Calculated properties

Compound; Space group; Case; Method; Computed band gap [eV]
Ta2NbMo3; R-3m; on the lattice of Hf2NbMo3; LDA; 0.00
tin monophosphide (SnP); I4mm; -; OFR2; 0.00